tetragonal Ag2O in P42/mnm; TM (remark: doubtful: it includes the strain energy of another functional's geometry); E_form: 0.01 eV atom⁻¹; vs measured: Ag2O (Pn-3m): formation enthalpy = -31.1 kJ/mol (298.15 K)
Ni3Pt5Si4 in C2; PET-OMat-S (machine-learned potential); E_form: -0.59 eV atom⁻¹
tetragonal CaPb4Te5 in I4/m; LDA (remark: doubtful: it includes the strain energy of another functional's geometry); E_form: -0.59 eV atom⁻¹
YPdAu4 in F-43m; HSE; E_form: -0.53 eV atom⁻¹
monoclinic SiH2F2 in C2/c; HSE06+D3(BJ) (remark: doubtful: it includes the strain energy of another functional's geometry); E_form: -1.61 eV atom⁻¹
trigonal In4Al2N3As3 in P3m1; r²SCAN; E_form: -0.14 eV atom⁻¹
rhombohedral CoRu6 in R-3m; MACE-MPA-0 (machine-learned potential); E_form: 0.15 eV atom⁻¹
hexagonal TiVAs in P-62m; r²SCAN; E_form: -0.83 eV atom⁻¹
rhombohedral KB2AsO6 in R-3; GGA-PBEsol; E_form: -2.02 eV atom⁻¹
monoclinic AgMoP2S6 in P2/c; rev-vdW-DF2; E_form: -0.41 eV atom⁻¹
Cu2In in I4/mmm; RPA@r²SCAN; E_form: -0.02 eV atom⁻¹; vs measured: Cu2In (η, P63/mmc): formation enthalpy = -24 kJ/mol, or -0.0829 eV/atom
cubic PtPdSi2 in Fm-3m; PET-OMat-S (machine-learned potential); E_form: -0.27 eV atom⁻¹
Hf6ScGaN in F-43m; HSE (remark: doubtful: it includes the strain energy of another functional's geometry); E_form: -0.44 eV atom⁻¹
V2Ta3Si4 in P21/c; GGA-PBEsol; E_form: -0.60 eV atom⁻¹
trigonal BaOsPtO6 in P-31c; GGA-PBEsol; E_form: -1.37 eV atom⁻¹
monoclinic TaCo5 in C2/m; r²SCAN+rVV10; E_form: 0.00 eV atom⁻¹
monoclinic C10H10Br6IN2P in C2/m; rVV10; E_form: -0.20 eV atom⁻¹
Ag5Sn3 in C2/m; GGA-PBEsol; E_form: 0.04 eV atom⁻¹
tetragonal CdMnSi in P4/nmm; HSE (remark: not the ground state); E_form: 0.06 eV atom⁻¹
MnFe3Ga4 in P4/mmm; GGA-PBEsol; E_form: -0.14 eV atom⁻¹
monoclinic MoWCoNi2Si4 in C2, ordered, space group C2, 0% unlike pairs; HSE (remark: doubtful: it includes the strain energy of another functional's geometry); E_form: 0.00 eV atom⁻¹
triclinic Ba8Cd3Cu3Zn2 in P1; optPBE-vdW (remark: doubtful: it includes the strain energy of another functional's geometry); E_form: -0.21 eV atom⁻¹
tetragonal Mg2Ge5ZnO8 in P4mm; LDA (remark: doubtful: it includes the strain energy of another functional's geometry); E_form: -1.67 eV atom⁻¹
W2VSe6 in Cm; optB88-vdW (remark: doubtful: it includes the strain energy of another functional's geometry); E_form: -0.59 eV atom⁻¹
tetragonal PbCdSe2 in P4/mmm; GGA-PBEsol; E_form: -0.18 eV atom⁻¹
tetragonal Ni8Ga in I4/mmm; HSE (remark: doubtful: the cell isn't fully relaxed); E_form: -0.15 eV atom⁻¹
tetragonal Co2Mn in I4/mcm; MACE-MPA-0 (machine-learned potential); E_form: 0.27 eV atom⁻¹
PuGe2 in P6/mmm; r²SCAN (remark: not the ground state; doubtful: the cell isn't fully relaxed); E_form: -0.48 eV atom⁻¹
monoclinic Pb4CdSnS6 in P2/m; HSE; E_form: -0.53 eV atom⁻¹
Co2Ni2GeSi in P4mm; MACE-MPA-0 (machine-learned potential); E_form: -0.27 eV atom⁻¹
CaY3In8 in R3m; WC (remark: doubtful: it includes the strain energy of another functional's geometry); E_form: -0.41 eV atom⁻¹
monoclinic HfPt2Se6 in C2/m; rSCAN (remark: doubtful: it includes the strain energy of another functional's geometry); E_form: -0.77 eV atom⁻¹